{"formula": "Ru2O5", "sg": "C2/c", "case": "N substituting for O (site 3 of 3), 1 in 20", "xc": "r2SCAN", "ΔE_sub [eV]": 2.97}
{"formula": "gamma-Nb4N3", "case": "Cd_Nb (5-fold site), substitution level 1/20", "xc": "PBEsol", "ΔE_sub [eV]": 3.46}
{"formula": "CdP2 (cadmium diphosphide)", "sg": "No. 33", "case": "Tl_Cd, substitution level 1/8", "xc": "r2SCAN", "ΔE_sub [eV]": 1.44}
{"formula": "L21 MnCo2Ge", "case": "Lu_Mn, substitution level 1/8", "xc": "PET-OMat-S (machine-learned potential)", "ΔE_sub [eV]": 0.14}
{"formula": "Ba2SrS3", "sg": "No. 164", "case": "La_Ba, substitution level 1/18", "xc": "PBEsol+D3(BJ)", "remark": "doubtful: it includes the strain energy of another functional's geometry", "ΔE_sub [eV]": -0.04}
{"formula": "YPt6Ga", "sg": "P4/mmm", "case": "Cu substituting for Pt (next to 2 Ga, 8 Pt and 2 Y), 1 in 24", "xc": "HSE06", "ΔE_sub [eV]": 0.25}
{"formula": "BaCa3Pd", "sg": "Pm-3m", "case": "Cd substituting for Pd, 1 in 8", "xc": "AM05", "remark": "doubtful: it includes the strain energy of another functional's geometry", "ΔE_sub [eV]": 1.08}
{"formula": "Sr2Pt6BSb", "sg": "No. 166", "case": "C_B, substitution level 1/4", "xc": "PET-MAD-S 1.6 (machine-learned potential)", "ΔE_sub [eV]": 1.96}
{"formula": "Sc7BCl12", "sg": "No. 148", "case": "Ti_Sc (next to 6 Cl), substitution level 1/14", "xc": "MACE-MPA-0 (machine-learned potential)", "ΔE_sub [eV]": 1.31}
{"formula": "V4HfTiO10", "sg": "No. 38", "case": "N_O (next to 1 Hf and 2 V), substitution level 1/30", "xc": "r2SCAN+D3(BJ)-ATM", "remark": "doubtful: it includes the strain energy of another functional's geometry", "ΔE_sub [eV]": 3.25}
{"formula": "TiRh5", "sg": "Cmmm", "case": "Zr substituting for Ti, 1 in 6", "xc": "PBEsol", "ΔE_sub [eV]": 0.06}
{"formula": "MgPb3Sn2S6", "sg": "No. 156", "case": "Ge_Pb (site 1 of 3), substitution level 1/9", "xc": "rev-vdW-DF2", "remark": "doubtful: it includes the strain energy of another functional's geometry", "ΔE_sub [eV]": 0.77}
{"formula": "diamond cubic elemental tin", "case": "Se_Sn, substitution level 1/32", "xc": "TM", "remark": "doubtful: it includes the strain energy of another functional's geometry", "ΔE_sub [eV]": 0.63}
{"formula": "MgScAg2F7", "sg": "No. 44", "case": "O_F (site 1 of 6), substitution level 1/28", "xc": "SevenNet-0 (machine-learned potential)", "ΔE_sub [eV]": 3.07}
{"formula": "Pt2Zn3Sn2", "sg": "No. 194", "case": "Ag_Zn (9-fold site), substitution level 1/18", "xc": "PET-OMat-S (machine-learned potential)", "ΔE_sub [eV]": 0.69}
{"formula": "triclinic CaGe2O5", "case": "H_O (site 1 of 5), substitution level 1/20", "xc": "PBEsol", "ΔE_sub [eV]": 4.12}
{"formula": "Ta3Mo2", "sg": "No. 139", "case": "Pb_Mo, substitution level 1/10", "xc": "PBEsol", "ΔE_sub [eV]": 1.84}
{"formula": "PtSbSe", "sg": "No. 156", "case": "Ge_Sb, substitution level 1/9", "xc": "PET-OMAD-S (machine-learned potential)", "ΔE_sub [eV]": 0.48}
{"formula": "cubic tripotassium bismuthide", "sg": "No. 225", "case": "Se_Bi, substitution level 1/8", "xc": "vdW-DF", "remark": "doubtful: it includes the strain energy of another functional's geometry", "ΔE_sub [eV]": -1.06}
{"formula": "MgCd2ZnO4", "sg": "C2/m", "case": "In substituting for Cd, 1 in 8", "xc": "PBEsol", "ΔE_sub [eV]": -0.27}
{"formula": "5H-CaAlSi", "case": "Sn_Si (site 3 of 3), substitution level 1/20", "xc": "HSE06", "ΔE_sub [eV]": 0.20}
{"formula": "W3P", "sg": "No. 5", "case": "S_P, substitution level 1/8", "xc": "vdW-DF-C09", "remark": "doubtful: it includes the strain energy of another functional's geometry", "ΔE_sub [eV]": 0.85}
{"formula": "G-phase MnAl12", "case": "Nb_Mn, substitution level 1/4", "xc": "SevenNet-l3i5 (machine-learned potential)", "ΔE_sub [eV]": -0.28}
{"formula": "CdZn5Se6", "sg": "No. 8", "case": "P_Se (site 1 of 6), substitution level 1/18", "xc": "WC", "remark": "doubtful: it includes the strain energy of another functional's geometry", "ΔE_sub [eV]": 2.00}
{"formula": "HgZn2Te3", "sg": "No. 6", "case": "Sb_Zn (site 4 of 4), substitution level 1/8", "xc": "HSE06", "remark": "doubtful", "ΔE_sub [eV]": 3.04}
{"formula": "WAl5", "sg": "No. 182", "case": "Mo_W, substitution level 1/6", "xc": "r2SCAN", "ΔE_sub [eV]": -0.52}
{"formula": "Ta2NbMo2S10", "sg": "No. 1", "case": "Sb_S (site 5 of 10), substitution level 1/20", "xc": "HSE06+D3(BJ)", "ΔE_sub [eV]": 2.50}
{"formula": "NbMo7", "sg": "No. 166", "case": "Sc_Nb, substitution level 1/4", "xc": "HSE06", "ΔE_sub [eV]": 0.70}
{"formula": "Cs4HCl2Br", "sg": "No. 10", "case": "Rb_Cs (next to 2 Br, 3 Cl and 1 H), substitution level 1/16", "xc": "MACE-MPA-0 (machine-learned potential)", "ΔE_sub [eV]": 0.07}
{"formula": "Mn2PtNi5", "sg": "No. 55", "case": "Au_Pt, substitution level 1/4", "xc": "r2SCAN", "ΔE_sub [eV]": 0.72}
{"formula": "Nb2Fe3Co", "sg": "R-3m", "case": "Ni substituting for Fe, 1 in 12", "xc": "PBEsol", "ΔE_sub [eV]": 0.01}
{"formula": "Y4ZnC2Bi", "sg": "No. 187", "case": "Zr_Y (site 2 of 2), substitution level 1/16", "xc": "SCAN+rVV10", "remark": "doubtful: it includes the strain energy of another functional's geometry", "ΔE_sub [eV]": -0.63}